compound; case; functional; remark; E_a,app (from the gas-phase reactant) [eV]
the reaction N2H4* → NH2NH* + H* on Ru(0001) precovered with 0.6 cymene per nm²; 1.59 nm² cell, cymene: p-cymene; r²SCAN+rVV10//rev-vdW-DF2; "the same calculation in rev-vdW-DF2 missed its lab check on clean surfaces' barriers; any barrier to entering the layer is left out"; -0.70
the reaction SiF4* → SiF3* + F* on Mo(111); -; RPBE//rev-vdW-DF2; DFT didn't follow the whole path; 0.32